Simulation summary

Task: estimate the DFT-r2SCAN result for orthorhombic MoGaAl4 in #36.
Answer: average volume of molybdenum atoms by Bader partitioning 23.1 Å3, average volume of gallium atoms by Bader partitioning 18.3 Å3 and average volume of aluminum atoms by Bader partitioning 12.6 Å3

Task: estimate the DFT-r2SCAN result for orthorhombic Pb2CoPaS5 in #36.
Answer: average volume of lead atoms by Bader partitioning 24.5 Å3, average volume of cobalt atoms by Bader partitioning 13.3 Å3, average volume of protactinium atoms by Bader partitioning 18.6 Å3 and average volume of sulfur atoms by Bader partitioning 26.7 Å3

Task: estimate the r²SCAN+U result for Ba3Pu2O7 in C2/m.
Answer: average volume of barium atoms by Bader partitioning 25.5 Å3, average volume of plutonium atoms by Bader partitioning 15.4 Å3 and average volume of oxygen atoms by Bader partitioning 15.7 Å3

Task: estimate the DFT-r2SCAN result for orthorhombic NbNiZn in #51.
Answer: average volume of niobium atoms by Bader partitioning 14.2 Å3, average volume of nickel atoms by Bader partitioning 13.0 Å3 and average volume of zinc atoms by Bader partitioning 14.4 Å3

Task: estimate the r²SCAN+rVV10 result for tetragonal Cs2KMg2Br7 in #139.
Answer: average volume of cesium atoms by Bader partitioning 38.4 Å3, average volume of potassium atoms by Bader partitioning 23.6 Å3, average volume of magnesium atoms by Bader partitioning 5.9 Å3 and average volume of bromine atoms by Bader partitioning 39.2 Å3

Q: What does DFT-r2SCAN give for orthorhombic Pb4Pt2Sb2O13 in #44?
A: The average volume of lead atoms by Bader partitioning is 20.7 Å3, the average volume of platinum atoms by Bader partitioning is 12.8 Å3, the average volume of antimony atoms by Bader partitioning is 9.1 Å3 and the average volume of oxygen atoms by Bader partitioning is 12.4 Å3.

Task: estimate the DFT-r2SCAN result for rhombohedral Mg3Pd4Ag in #166.
Answer: average volume of magnesium atoms by Bader partitioning 5.5 Å3, average volume of palladium atoms by Bader partitioning 23.0 Å3 and average volume of silver atoms by Bader partitioning 17.2 Å3

Task: estimate the DFT-r2SCAN result for Sr4PtO6 in R-3c.
Answer: average volume of strontium atoms by Bader partitioning 16.5 Å3, average volume of platinum atoms by Bader partitioning 12.2 Å3 and average volume of oxygen atoms by Bader partitioning 14.2 Å3

Task: estimate the DFT-r2SCAN result for orthorhombic TcP3 in #62.
Answer: average volume of technetium atoms by Bader partitioning 14.6 Å3 and average volume of phosphorus atoms by Bader partitioning 15.7 Å3

Q: What does DFT-r2SCAN give for monoclinic Zn5Ga7 in #12?
A: The average volume of zinc atoms by Bader partitioning is 14.9 Å3 and the average volume of gallium atoms by Bader partitioning is 17.1 Å3.

Q: What does DFT-r2SCAN give for hexagonal BaPt3In2 in #191?
A: The average volume of barium atoms by Bader partitioning is 25.1 Å3, the average volume of platinum atoms by Bader partitioning is 23.8 Å3 and the average volume of indium atoms by Bader partitioning is 16.9 Å3.

Q: What does r²SCAN+rVV10 give for rhombohedral BaEuPBr in #160?
A: The average volume of barium atoms by Bader partitioning is 28.9 Å3, the average volume of europium atoms by Bader partitioning is 22.2 Å3, the average volume of phosphorus atoms by Bader partitioning is 38.9 Å3 and the average volume of bromine atoms by Bader partitioning is 39.7 Å3.